DFT results

crystal & space group & method & remark & result \\
\hline
Pnnm CaCl2(010) on R-3m LaCuO2(11-20) & - & r²SCAN+rVV10 & - & work of separation 0.849 J m-2; shortest interfacial contact distance 2.34 Å; interfacial dipole shift 3.37 eV \\
Co2Fe3Ga3 & R3m & r²SCAN & - & maximum on-site magnetic moment 2.93 μB; μ_0M_s 1.189 T; magnitude of the spin polarization at the Fermi level 41 %; E(lowest non-FM order) − E(FM) 12 meV per magnetic atom \\
Ta(110) (Im-3m)/Al2O3(0001) (R-3c), fit 3 & - & r²SCAN+rVV10 & this method failed a lab check: work of separation & work of separation 1.72 J m-2 \\
ZnO(11-20) (P63mc)/InPO4(011) (Cmcm) & - & r²SCAN+rVV10 & - & work of separation 1.17 J m-2; shortest interfacial contact distance 1.93 Å; interfacial dipole shift -0.488 eV \\
GaP(110) (F-43m)/MgB7(001) (Imma) & - & r²SCAN+rVV10 & - & work of separation 1.81 J m-2; shortest interfacial contact distance 1.97 Å; interfacial dipole shift 0.555 eV \\
P63/mmc Mg(10-10) on R-3c GaF3(01-12) & - & r²SCAN+rVV10 & this method failed a lab check: work of separation & work of separation 1.82 J m-2 \\
Cu3TaS4(110) (P-43m)/MgAl2O4(110) (Fd-3m) & - & r²SCAN+rVV10 & - & work of separation 1.16 J m-2; shortest interfacial contact distance 2.09 Å; interfacial dipole shift 1.06 eV \\
Cu(100) (Fm-3m) contact to Ag2ZnSnS4(001) (I-42m) & - & r²SCAN+rVV10 with HSE06 band edges & this method failed a lab check: a barrier's change between two metals on one substrate & Schottky barrier to the conduction band 0.349 eV; Schottky barrier to the valence band 0.976 eV \\
Y2C(0001) (R-3m)/MoS2(0001) (P63/mmc) & - & r²SCAN+rVV10 & - & shortest interfacial contact distance 2.68 Å; interfacial dipole shift -0.975 eV \\
GaN–a-Al0.8Mg0.2O1.4 interface & - & dielectric-dependent PBE0 & a learned potential made the glass & calculated insulator band gap 6.98 eV \\
GaAs(110) (F-43m)/KBiS2(10-14) (R-3m) heterointerface & - & r²SCAN+rVV10 with HSE06 band edges & - & valence-band edge of GaAs above that of KBiS2 1.48 eV; conduction-band edge of GaAs above that of KBiS2 1.10 eV \\
Ga2HV6 & P-4m2 & r²SCAN & - & density 6.48 g/cc; E_compound − E_competing phases 25 meV per atom; cohesive energy 4.27 eV per atom; density of states at the Fermi energy 0.71 per eV per atom \\
AuZn(110) (Pm-3m)/InGaSb2(100) (P-4m2) [zincblende (110)] & - & r²SCAN+rVV10 & this method failed a lab check: work of separation & work of separation 1.22 J m-2 \\
CuGaSe2(101) (I-42d)/AlWO4(20-1) (C2/m) & - & r²SCAN+rVV10 & - & work of separation 0.756 J m-2; shortest interfacial contact distance 1.96 Å; interfacial dipole shift -0.417 eV \\
Cmcm CaAg(010) on Pmmn Cu3Ge(100) & - & r²SCAN+rVV10 & - & work of separation 1.78 J m-2; shortest interfacial contact distance 2.71 Å; Φ(CaAg) − Φ(Cu3Ge) -2.00 eV \\
FeAl6(001) (Cmcm)/WSe2(0001) (P63/mmc) & - & r²SCAN+rVV10 & this method failed a lab check: work of separation & work of separation 0.428 J m-2 \\